Calculated properties

compound; system; method; remark; isotropic hyperfine parameter a(⁶⁹Ga) [MHz]; anisotropic part (A∥ − a_iso)/2 of the ⁶⁹Ga hyperfine interaction [MHz]
GaN; gallium-on-nitrogen antisite defect (GaN), charge +1, spin 3/2, about C3v symmetry, nucleus: Ga with 4 N at 1.96 to 1.97 Å, 3.27 Å from the atom with the most spin; HSE; the isotropic part lacks core polarization; -11.4; 0.16